Simulation summary

We ran LAK on r2SCAN geometries on an O atom (bonded to 2 In and 1 Ga; to 3 In and 1 Ga without the defect; 3.16 Å from the defect) at an O vacancy (charge +2; the missing O was bonded to 4 In; nearest metals In at 2.2 Å, In at 2.5 Å, In at 2.6 Å, In at 2.7 Å and In at 3.1 Å) in amorphous 3:1:1 indium-gallium-zinc oxide (remark: such values missed their lab check; a learned potential made the glass) and found that its C_Q(¹⁷O) is 4.54 MHz.
When an O atom (neighbours Ga at 1.89 Å (which has 4 O), Ga at 1.92 Å (4 O), Zn at 2.10 Å (4 O); 1.84 Å from the defect) at an O vacancy holding one H (charge +1; as H on metal; the missing O was bonded to 2 Ga and 1 Zn; nearest metals Ga at 1.7 Å, Zn at 2.2 Å, Ga at 2.2 Å, Zn at 2.8 Å and Ga at 3.2 Å) in amorphous In-Ga-Zn oxide (In:Ga:Zn = 2:3:1) is calculated with HSE06 on r2SCAN geometries (remark: such values missed their lab check; a learned potential made the glass; includes a lasting rearrangement of the glass), the C_Q(¹⁷O) is 3.97 MHz and the asymmetry ηQ of the quadrupole coupling tensor is 0.34.